At the MACE-MPA-0+D3(BJ) (machine-learned potential) level, the (110) surface of AlSb (F-43m) (4.4 Å film) shows a surface energy per unit area of 0.66 J/m^2.

According to PBEsol, a (110) slab of Hf₂ReZn (Fm3̄m) (9.2 Å film) has a surface energy per unit area of 2.08 J/m^2.

According to PET-OMat-S (machine-learned potential), a (112̄0) slab of TiAs (P6₃/mmc) (5.4 Å film) has a surface energy per unit area of 1.33 J/m^2.

At the WC level, a (112̄0) slab of delta-WN (P6̄m2) (5.7 Å film) (remark: doubtful: it includes the strain energy of another functional's geometry) shows a surface energy per unit area of 1.99 J/m^2.

At the PET-OMAD-S+D3(BJ) (machine-learned potential) level, the (100) surface of Ga5As3Sb2 (C2) (4.7 Å film) shows a surface energy per unit area of 1.10 J/m^2.

According to MACE-MPA-0 (machine-learned potential), a (010) slab of In₄AlP₃As₂ (Cm) (6.2 Å film) has a surface energy per unit area of 0.56 J/m^2.

At the LAK level, the (11-20) surface of Mg2AsI (R3m) (4.4 Å film) (remark: doubtful: it includes the strain energy of another functional's geometry) shows a surface energy per unit area of 0.33 J/m^2.

At the PBE level, a (001) slab of AuCuSn₂ (Pnnm) (8.7 Å film) shows a surface energy per unit area of 0.68 J/m^2.

According to PBEsol, the (110) surface of YScInN3 (I4mm) (4.7 Å film) has a surface energy per unit area of 0.99 J/m^2.

According to PBEsol, a (110) slab of rock-salt YN (Fm3̄m) (5.1 Å film) has a surface energy per unit area of 2.69 J/m^2.

At the vdW-DF2 level, a (010) slab of W₃Mo₂ (Fmmm) (6.7 Å film) (remark: doubtful: it includes the strain energy of another functional's geometry) shows a surface energy per unit area of 2.67 J/m^2.

According to PBEsol, the (100) surface of MnP-type PtGe (Pnma) (11.6 Å film) (remark: doubtful: it includes the strain energy of another functional's geometry) has a surface energy per unit area of 1.58 J/m^2.

At the PET-OMat-S (machine-learned potential) level, the (11-20) surface of 6R-CaSi2 (R-3m) (3.9 Å film) shows a surface energy per unit area of 0.80 J/m^2.

At the LDA level, the (100) surface of IrNiGe2 (Pmn21) (7.3 Å film) (remark: doubtful: it includes the strain energy of another functional's geometry) shows a surface energy per unit area of 1.94 J/m^2.

At the r²SCAN+rVV10 level, a (0001) slab of α-quartz GeO₂ (P3₂21) (9.6 Å film) (remark: doubtful: it includes the strain energy of another functional's geometry) shows a surface energy per unit area of 0.70 J/m^2.

At the SevenNet-0 (machine-learned potential) level, a (112̄0) slab of WAlN₂ (P3m1) (6.0 Å film) shows a surface energy per unit area of 1.05 J/m^2.